Computed values

r2SCAN gives hcp Ru Σ7 (21-30)[0001] symmetrical tilt grain boundary with V impurity (preferred segregation site, areal solute density 1/0.61 nm⁻²) a d_min(V-Ru) at the V solute of 2.32 Å, a V solute charge from Bader analysis of 1.15 e, a Hirshfeld magnetic moment of the V solute of 0.00 Bohr magnetons and an atomic volume of the V solute (Voronoi) of 13.1 Å^3.